When YHfF7 (P21) (gap: own, wavelength: 589, thickness: 500) is calculated with r2SCAN with independent particles and r2SCAN0's gap, where absorption reaches 1 per μm (remark: 0.38 eV above the gap), the absorption onset (α = 1 μm⁻¹) is 10.87 eV.
We ran PBEsol on grattarolaite (Fe₃O₃(PO₄)) (temperature: 300) and found that its proportion of heat-carrying phonon scattering caused by 4-phonon interactions at room temperature (Peierls-Boltzmann equation, DFT-PBEsol) is 31.3 % and its PBEsol BTE phonon MFP at 50% thermal conductivity accumulation at room temperature is 15.0 nm.